According to HSE, LaBiO2Te (P21/m) has a mean distance from Te to its 11 nearest neighbours of 3.531 Å.